Simulation summary

Formula & Symmetry & System & Method & Remark & Result \\
\hline
β-Ga2O3 & C2/m & N atom occupying an O lattice site (NO), O site with 3 Ga ligands, mean bond length 1.87 Å, net spin moment 0 μB when the charge is +1 and 1 μB when it is 0 & HISS & this method missed its lab check & (0/+1) CTL above the VBM 2.10 eV; donor ionization energy (0/+1) 3.29 eV \\
Sb_ad on free-standing ML h-BN & - & - & rev-vdW-DF2 & such values missed their lab check & (0/+1) CTL above the VBM 0.05 eV; Fermi-level position of the +1/0 charge-state transition, with the vacuum level as zero -5.92 eV; acceptor ionization energy (-1/0) 3.80 eV; Fermi-level position of the 0/-1 charge-state transition, with the vacuum level as zero -2.17 eV \\
diamond cubic Si & Fd-3m & interstitial N next to interstitial O, in its lowest form at each charge & DD-r2SCAN & - & (-1/+1) CTL above the VBM 0.99 eV; pressure coefficient of the energy separation from the VBM up to the (+1/-1) level -4 meV/GPa; d[E_C − ε(+1/-1)]/dP -13 meV/GPa \\
monoclinic HfO2 & P21/c & interstitial F next to interstitial H, net spin 1 μB at charge -1 and 0 μB at charge -2, in a metastable form at charge -1 & DD-r2SCAN & one charge is never the lowest (negative U); the pair isn't bound at some charges & (-2/-1) CTL above the VBM 3.27 eV; (-2/-1) CTL below the CBM 3.31 eV \\
4H-SiC & - & O interstitial paired with the C self-interstitial (O_i–C_i), most favourable atomic arrangement for each defect charge & r2SCAN meta-GGA & not checked against measurements & (0/+1) CTL above the VBM 1.60 eV; pressure coefficient of the energy separation from the VBM up to the (+1/0) level -4 meV/GPa; d[E_C − ε(+1/0)]/dP 6 meV/GPa \\
polar orthorhombic ZrO2 & - & Co interstitial (Co_i) & HSE06 hybrid DFT & a lower state may be missing; less sure for a partly filled d or f shell; the host's gap may be too narrow; this method missed its lab check & (+2/+3) CTL above the VBM 1.71 eV; (+2/+3) CTL below the CBM 3.81 eV; (+1/+2) CTL above the VBM 2.88 eV; (+1/+2) CTL below the CBM 2.65 eV; (0/+1) CTL above the VBM 4.24 eV; donor ionization energy (0/+1) 1.29 eV \\
additional copper atom in the amorphous HfO2 matrix & - & mean over the most stable site of each cell & DD-PBE0 on r2SCAN geometries & not checked against measurements; a learned potential made the glass; charge or spin leaves the guest in some cells & (-1/+1) CTL above the VBM 4.52 eV \\
free-standing 2H-WSe2 monolayer with an Co interstitial inside the layer & - & - & HSE06 hybrid DFT & the same atoms are lower as another defect; such values missed their lab check & (0/+1) CTL above the VBM -0.13 eV; donor ionization energy (0/+1) 2.21 eV; Fermi-level position of the +1/0 charge-state transition, with the vacuum level as zero -5.61 eV; acceptor ionization energy (-1/0) 1.60 eV; (-1/0) CTL below the CBM 0.48 eV; Fermi-level position of the 0/-1 charge-state transition, with the vacuum level as zero -3.88 eV \\
I on Te's site in free-standing monolayer 2H-MoTe2 & - & - & dielectric-dependent range-separated hybrid r2SCAN & such values missed their lab check & (0/+1) CTL above the VBM 1.10 eV; donor ionization energy (0/+1) 0.81 eV; Fermi-level position of the +1/0 charge-state transition, with the vacuum level as zero -4.30 eV; acceptor ionization energy (-1/0) 1.65 eV; (-1/0) CTL below the CBM 0.25 eV; Fermi-level position of the 0/-1 charge-state transition, with the vacuum level as zero -3.75 eV \\
beta-Si3N4 & - & N-on-Si antisite defect (NSi), net spin moment: 0 μB for charge -3, 1 μB for charge -4, metastable defect configuration for charge -3 & HSE06 hybrid DFT & one charge is never the lowest (negative U); the same atoms are lower as another defect; an unsure charge correction & (-4/-3) CTL above the VBM 4.30 eV; (-4/-3) CTL below the CBM 1.47 eV \\
orthorhombic ordered Hf0.5Zr0.5O2 & Cmmm & Ga atom occupying a Zr lattice site (GaZr) & r2SCAN with HSE06 band edges + a polaron self-interaction correction & the host's gap may be too narrow; the carriers probably lie mostly on the host's atoms; this method missed its lab check & acceptor ionization energy (-1/0) 0.76 eV; (-1/0) CTL below the CBM 4.54 eV \\
Au_ad on free-standing ML SnO & - & - & dielectric-dependent range-separated hybrid r2SCAN & such values missed their lab check & (0/+1) CTL above the VBM 2.49 eV; donor ionization energy (0/+1) 3.13 eV; Fermi-level position of the +1/0 charge-state transition, with the vacuum level as zero -4.57 eV; acceptor ionization energy (-1/0) 2.76 eV; (-1/0) CTL below the CBM 2.86 eV; Fermi-level position of the 0/-1 charge-state transition, with the vacuum level as zero -4.29 eV \\
diamond-cubic Ge & Fd-3m & C on Ge's site next to interstitial H, net spin 1 μB at charge 0 and 0 μB at charge -1, in a metastable form at charge 0 & HSE06 hybrid DFT & it has rearranged away from the named sites & acceptor ionization energy (-1/0) 0.10 eV; (-1/0) CTL below the CBM 0.69 eV \\
substitutional Hf on the Mo site next to S vacancy in freestanding 2H-MoS2 monolayer & - & - & rev-vdW-DF2 & such values missed their lab check & (-2/-1) CTL above the VBM 1.63 eV; (-2/-1) CTL below the CBM 0.10 eV; Fermi-level position of the -1/-2 charge-state transition, with the vacuum level as zero -4.53 eV \\
Fe_Mo in free-standing monolayer 2H-MoSe2 & - & - & r2SCAN+rVV10 + SOC & such values missed their lab check & (+1/+2) CTL above the VBM -0.62 eV; (+1/+2) CTL below the CBM 2.08 eV; Fermi-level position of the +2/+1 charge-state transition, with the vacuum level as zero -6.10 eV; (0/+1) CTL above the VBM 0.18 eV; donor ionization energy (0/+1) 1.28 eV; Fermi-level position of the +1/0 charge-state transition, with the vacuum level as zero -5.30 eV \\
ζ-Nb2O5 & - & Sc atom occupying a Nb lattice site (ScNb) & r2SCAN with HSE06 band edges & less sure for a partly filled d or f shell; the host's gap is unsure & (-2/0) CTL above the VBM 1.11 eV; (-2/0) CTL below the CBM 2.96 eV \\
C & Fd-3m & interstitial H, in its lowest form at each charge & r2SCAN meta-GGA & - & acceptor ionization energy (-1/0) 3.38 eV; pressure coefficient of the energy separation from the VBM up to the (0/-1) level 3 meV/GPa; d[E_C − ε(0/-1)]/dP 2 meV/GPa \\
Bi_S in free-standing monolayer 2H-WS2 & - & - & dielectric-dependent range-separated hybrid r2SCAN & such values missed their lab check & (0/+1) CTL above the VBM 0.37 eV; donor ionization energy (0/+1) 2.56 eV; Fermi-level position of the +1/0 charge-state transition, with the vacuum level as zero -6.06 eV; acceptor ionization energy (-1/0) 1.39 eV; (-1/0) CTL below the CBM 1.54 eV; Fermi-level position of the 0/-1 charge-state transition, with the vacuum level as zero -5.04 eV \\
sinoite (Si2ON2) & - & Re atom occupying a Si lattice site (ReSi) & G0W0@r2SCAN + r2SCAN relaxation energies & spin-orbit coupling matters here, and is left out; less sure for a partly filled d or f shell; an unsure finite-size correction; the host's gap may be too narrow; not converged with the cell's size; not checked against measurements & (-3/-2) CTL above the VBM 6.19 eV \\
rhombohedral GaInZnO4 & R3m & Ti atom occupying a Ga lattice site (TiGa) & HSE06 + a hydrogenic model with r2SCAN's band mass & less sure for a partly filled d or f shell; the host's gap may be too narrow; this method missed its lab check & (0/+1) CTL above the VBM 3.01 eV; donor ionization energy (0/+1) 0.03 eV \\
monoclinic As2Se3 & - & P interstitial (P_i) & HSE06 hybrid DFT & a lower state may be missing; this method missed its lab check & (+1/+3) CTL above the VBM 0.52 eV; (+1/+3) CTL below the CBM 1.54 eV; (-1/+1) CTL above the VBM 0.85 eV; (-1/+1) CTL below the CBM 1.21 eV \\
wurtzite GaN & P63mc & Ta interstitial (Ta_i), most favourable atomic arrangement for each defect charge & DD-r2SCAN & the same atoms are lower as another defect; not checked against measurements & (+2/+3) CTL above the VBM 2.39 eV; pressure coefficient of the energy separation from the VBM up to the (+3/+2) level 0 meV/GPa; d[E_C − ε(+3/+2)]/dP 38 meV/GPa \\
cubic Sc2O3 & - & Cu atom occupying a Sc lattice site (CuSc), site 8a, first coordination shell 6 × O, average site–O distance 2.12 Å & HSE06 hybrid DFT & less sure for a partly filled d or f shell; a charge may not be stable; the host's gap may be too narrow; this method missed its lab check & (0/+1) CTL above the VBM 0.36 eV; donor ionization energy (0/+1) 5.35 eV \\
α-Al2O3 & - & P atom occupying an O lattice site (PO), overall spin moment 1 μB when the defect charge is 0, 0 μB when it is -1 & r2SCAN meta-GGA & this method missed its lab check & acceptor ionization energy (-1/0) 3.68 eV; (-1/0) CTL below the CBM 3.47 eV \\